RPBE//rev-vdW-DF2 gives SiCl2I2_ads → SiCl2I_ads + I_ads on silicon-terminated CoSi2(111) (remark: not checked against measurements) a reaction energy (each species adsorbed separately) of -0.94 eV.
r2SCAN+rVV10//rev-vdW-DF2 predicts that HBr* + * → Br* + H* on Mo(111), with * a surface site (remark: not checked against measurements) has a reaction energy (each species adsorbed separately) of -2.78 eV.
HISS gives oxygen vacancy near the a-Al2O3/a-InGa3Zn2O8 interface (with the Fermi level at the a-InGa3Zn2O8 VBM and O2 molecules as reference state, 1.9 Å into a-Al2O3 from interface 1, bonds to 2 aluminum and 1 gallium) (remark: one site in one model; a nearby site is lower; a lower state of another sort isn't counted; a lower structure may be missing; not checked against measurements) a formation energy (charge +2) of -2.25 eV.
r2SCAN+rVV10//rev-vdW-DF2 gives RhCp(CO)2 adsorbed on Si-terminated MnP-type RhSi(011) (axes b < a < c) (remark: the same calculation in rev-vdW-DF2 missed its lab check on binding energies; some starts fell apart, so it may be short-lived) a harmonic free energy of adsorption at 10 Pa (200 °C) of -0.79 eV, a harmonic free energy of adsorption at 10 Pa (300 °C) of -0.50 eV and a harmonic free energy of adsorption at 10 Pa (400 °C) of -0.21 eV.
DD-RSH-CAM (Thomas-Fermi range) gives amorphous indium-gallium-zinc oxide with a cation ratio of In:Ga:Zn = 10:1:1 (remark: a learned potential made the glass; this method's gaps are too wide, to judge by measurements; larger cells give narrower gaps) a theoretical gap with tail states of 3.49 eV.
LAK ΔSCF on r2SCAN geometries gives an O atom (of a hydroxyl; neighbours In at 2.15 Å (which has 6 O), In at 2.19 Å (6 O), In at 2.37 Å (5 O); H at 0.971 Å; 0.97 Å from the defect) at interstitial H (charge +1; as a hydroxyl; nearest metals In at 2.6 Å, In at 2.6 Å, In at 2.7 Å, In at 2.8 Å and Zn at 3.5 Å) in amorphous 5:1:6 indium-gallium-zinc oxide (remark: a learned potential made the glass; includes a lasting rearrangement of the glass; without the cell's charged background, about 0.2 eV higher per unit of positive charge) a core-level O 1s binding-energy shift (relative to its element's mean in the defect-free film) of 1.97 eV.
LAK on r2SCAN geometries gives an In atom (neighbours O at 2.06, 2.10, 2.13, 2.14 and 2.36 Å; nearest metal In at 3.35 Å; 5.59 Å from the defect) at an O vacancy holding one H (charge 0; as H on metal; the missing O was bonded to 1 In, 1 Ga and 1 Zn; nearest metals Ga at 1.9 Å, In at 2.0 Å, Zn at 2.3 Å, In at 2.8 Å and Ga at 3.0 Å) in amorphous In-Ga-Zn oxide (In:Ga:Zn = 3:2:1) (remark: not checked against measurements; a learned potential made the glass; it may ionize in a larger cell; the isotropic part lacks core polarization; this form is never the stable one in HSE06) an isotropic ¹¹⁵In hyperfine coupling of 86.0 MHz, a principal ¹¹⁵In hyperfine value (smallest in size) of 85.0 MHz, a principal ¹¹⁵In hyperfine value (middle in size) of 85.0 MHz and a principal ¹¹⁵In hyperfine value (largest in size) of 89.0 MHz.
BEEF-vdW on rev-vdW-DF2 geometries predicts that an ordered monolayer of the phosphonic acid C10H6F17O3P (R-PO(OH)2 → RPO3H* + H*, R = 1H,1H,2H,2H-perfluorodecyl, H* on a surface anion) on pristine (101) face of TiO2 in the anatase structure (Γ = 2.58 molecules nm⁻², 1/cell) (remark: not checked against measurements) has a reaction energy per molecule (from the uncoated surface and the gas, negative if favourable) of -2.50 eV.
PBEsol ΔSCF on r2SCAN+rVV10 geometries predicts that a Zr atom (in C7H11NZr; bonded to N and 5 C, and to 2 O of the surface) of the adsorbed product of the step O-Zr(C5H5)(NMe2)2* + H → O-Zr(C5H5)(NMe2)* + HNMe2 (earlier: ZrCp(NMe2)3 binds at O-H and loses NMe2 as HNMe2) on silanol-terminated SiO2 (α-cristobalite, (101) face) with 4.9 single ≡Si–OH sites per nm² (areal coverage of 0.61 per square nanometer) (remark: its lab check passed, but had no case like this; its calibration, in a metal, may not carry over; the product may have lower forms; about the mean of a spin-split line; less sure for a transition metal in a compound) has a core-level Zr 3d5/2 binding energy (from the vacuum level of the adsorbate-free surface, calibrated to one measured line) of 185.54 eV.
r2SCAN+rVV10 gives the reaction Si-O + HF → Si-F + H-O of one molecule with one Si-O bond in amorphous Hf2Si2O5N2 (at one 1.59 Å bond picked as typical, with the attacked Si bonded to 2 O and 2 N, and the leaving O to 1 Si and 1 Hf at an angle of 171° to the bond, in the product) (remark: a learned potential made the glass; other bonds change too; the attacked bond doesn't fully break) a Bader charge of the attacked Si of 3.20 e, a Bader charge of the leaving O of -1.44 e, a Bader charge of the molecule's F of -0.86 e and a Bader charge of the transferred H of 0.65 e.
scalar-relativistic LDA predicts that the silicon–rhodium neutral-atom pair in isolation (lowest-energy spin-unrestricted solution found) (remark: unlike r2SCAN's) has a net number of unpaired spins (0.7 Å apart) of 1.
r2SCAN-D4/SMD//B3LYP-D4 predicts that the aqueous cleavage of the Ta-O bond of TaO(OH)2-OTaO(OH)2 (a cluster model of Ta2O5) by HF2⁻ with NH4⁺ (3 further explicit waters, etchant at 1 mol/L, its parts already together, a path on which the metal first binds the new group) (remark: this method missed its lab check; no saddle was found, so a constrained structure stands in for it; in ωB97M-V/SMD it lies below a neighboring minimum, so is no barrier from that side; includes the metal's uptake of water; the metal may hold too few waters; forms with a further bridge, which can be much lower, were left out) has a Gibbs energy of the fourth transition state relative to the separated reactants (Ta-O breaks, 25 °C) of -90.3 kJ/mol.
PBEsol ΔSCF on r2SCAN+rVV10 geometries gives a Zr atom (in C4H14N3Zr; bonded to 3 N, and to 2 N of the surface) of the adsorbed product of the step N-Zr(NMe2)3* + NH3 → N-Zr(NH2)(NMe2)2* + HNMe2 (earlier: Zr(NMe2)4 binds at N-H and loses NMe2 as HNMe2) on β-Si3N4(0001) termination carrying 6.0 NH2 + 6.0 NH per nm² (areal coverage of 0.67 per square nanometer) (remark: not checked against measurements; the product may have lower forms; less sure for a transition metal in a compound) a core-level Zr 3d5/2 binding-energy shift (relative to Zr bonded to 4 N in gaseous Zr(NMe2)4) of -1.08 eV.
harmonic transition-state theory on rev-vdW-DF2 gives the reaction Ti(Cp)* → Ti(cyclo[CCHCHCHCH])* + H* on Si-terminated TiSi(210) (axes b < c < a) (remark: this method missed its lab check on barriers; the barrier may be too low, as DFT didn't follow the whole path) a log10 of the forward rate constant in s⁻¹ (200 °C) of 3.3, a log10 of the forward rate constant in s⁻¹ (300 °C) of 4.9, a log10 of the forward rate constant in s⁻¹ (400 °C) of 6.0 and a log10 of the backward rate constant in s⁻¹ (300 °C, per site at unit coverages) of 6.1.
transition-state theory on HSE06-D3(BJ)//r2SCAN+rVV10 predicts that the reaction N-H* + Hf(NMe2)4 → N-Hf(NMe2)3* + HNMe2 (Hf(NMe2)4 = tetrakis(dimethylamido)hafnium) on (3 NH2 + 1 NH3) per 4 top Al atoms on AlN(0001) (lateral cell area 1.00 nm², under 10 Pa of gas) (remark: r2SCAN+rVV10 missed its lab check on sticking probabilities; crowded by its periodic images; the polar slab has an unscreened field) has a Arrhenius activation energy of the reaction from the adsorbed state (250 °C) of 0.66 eV, a log10 of the rate constant of the reaction from the adsorbed state in s⁻¹ (250 °C) of 4.7 and a log10 of the reaction probability per collision (250 °C) of -8.7.
DFT (r2SCAN) gives a H_i center in cubic O3Sc2 (charge +1, atom: O with 1 H at 1.00 Å, 4 Sc at 2.20 to 2.43 Å and 1 O at 2.56 Å, 1.0 Å from the defect) a Bader charge of O (ground state) of -1.43 e and a change in the Bader charge of O (from the perfect crystal) of -0.05 e.
rev-vdW-DF2 predicts that adsorbed CH3NCH2 on the Si-terminated (011) facet of IrSi (axes chosen so that b < a < c) has a zero-point energy change on adsorption of 0.05 eV, a net Bader charge on the adsorbate of -0.80 e, a work function change on adsorption (one adsorbate per 1.57 nm²) of -0.27 eV and a highest harmonic wavenumber of the adsorbate of 3005 cm-1.
PBEsol ΔSCF on r2SCAN+rVV10 geometries gives a surface Zn atom (bonded to 4 O; 1.6 Å below the adsorbate-free surface's top heavy atom) beside intact adsorbed SiH(NMe2)3 on bare a-InGaZnO4 (areal coverage of 0.86 per square nanometer) (remark: its lab check passed, but had no case like this; one small patch, and a learned potential made the glass; its calibration, in a metal, may not carry over; at best metastable, as a reacted form is lower; a bond of the surface opens) a core-level Zn 2p3/2 binding energy (from the vacuum level of the adsorbate-free surface, calibrated to one measured line) of 1027.14 eV.
transition-state theory on rev-vdW-DF2//r2SCAN+rVV10 predicts that (cyclopentadienyl)trimethoxohafnium adsorbed on native cobalt oxide, modelled as wurtzite CoO(0001) with 5.7 bridging OH/nm² (cell footprint 1.40 nm²) (remark: not checked against measurements; includes a rearrangement of the surface; this method nearly closes the oxide's gap) has a Arrhenius activation energy of molecular desorption (250 °C) of 1.78 eV, a log10 of the rate constant of molecular desorption in s⁻¹ (150 °C) of 2.3, a log10 of the rate constant of molecular desorption in s⁻¹ (250 °C) of 6.4, a log10 of the rate constant of molecular desorption in s⁻¹ (350 °C) of 9.2 and a log10 of the rate constant of molecular desorption in s⁻¹ (450 °C) of 11.1.
PBEsol + Boltzmann transport with a constant mean free path gives gamma-HTi in #131 (after r2SCAN structural relaxation) (remark: not checked against measurements; the lattice has imaginary phonons at 295 K in one or more functionals) a transverse orbital magnetoresistance Δρ/ρ (averaged over three axes, with field times mean free path at 100 T nm) of 1.3 %, a transverse orbital magnetoresistance Δρ/ρ (averaged over three axes, with field times mean free path at 1000 T nm) of 42 %, a longitudinal orbital magnetoresistance Δρ/ρ (averaged over three axes, with field times mean free path at 100 T nm) of 0.24 % and a longitudinal orbital magnetoresistance Δρ/ρ (averaged over three axes, with field times mean free path at 1000 T nm) of 7.8 %.
r2SCAN+rVV10 gives a C atom (in C8H11O2Si; bonded to 3 H and O; one of 2 alike) of the adsorbed product of the step O-H* + SiPh(OMe)3 → O-SiPh(OMe)2* + MeOH on HfO2(-111) (monoclinic, hydroxylated, 2.3 terminal OH nm⁻² + 2.3 bridging OH nm⁻²) (areal coverage of 0.76 per square nanometer) (remark: the product may have lower forms) a bond length C-H of 1.09 Å, a bond length C-O of 1.44 Å and a height above the adsorbate-free surface's top heavy atom of 1.3 Å.
unimolecular rate theory on ωB97M(2)//PBE0-D3(BJ) gives gaseous WOF4 (10 Pa in 100 Pa N2) (remark: the same calculation in ωB97M-V missed its lab check on main-group rates) a log10 of an upper bound on the total one-step unimolecular decomposition rate in s⁻¹ (100 °C) of -56.5, a log10 of an upper bound on the total one-step unimolecular decomposition rate in s⁻¹ (200 °C) of -40.7, a log10 of an upper bound on the total one-step unimolecular decomposition rate in s⁻¹ (300 °C) of -30.4 and a log10 of an upper bound on the total one-step unimolecular decomposition rate in s⁻¹ (400 °C) of -23.2.
DFT (r2SCAN) gives an O atom (bonded to 1 In, 2 Ga and 1 Zn; 3.63 Å from the defect) at interstitial H (charge -1; as a hydroxyl; nearest metals Zn at 2.4 Å, Zn at 2.4 Å, In at 2.7 Å, In at 2.7 Å and Ga at 2.7 Å) in amorphous 5:1:3 indium-gallium-zinc oxide (remark: such values missed their lab check; a learned potential made the glass; it may ionize in a larger cell; metals trap two of the electrons, and in HSE06 such forms are almost never as stable as charge +1) a quadrupole coupling C_Q of ¹⁷O of 3.23 MHz and a field-gradient asymmetry η of 0.76.
RPBE//rev-vdW-DF2 gives an adlayer of atomic Rh on Rh(211) (1.07 nm² cell) (remark: not checked against measurements; at best metastable in rev-vdW-DF2; a forced packing, past saturation) a mean formation energy per adsorbate (17.8 per nm², against Rh(s)) of 0.27 eV.